the radium strontium palladium oxide RaSr₂PdO₅ [Immm, #71] (-0.8% strain applied along the [010] axis) was studied in DFT (r2SCAN), where its longest Ra–neighbour distance in the first coordination sphere equals 2.992 angstrom and its mean ε_trans equals 0.156 %.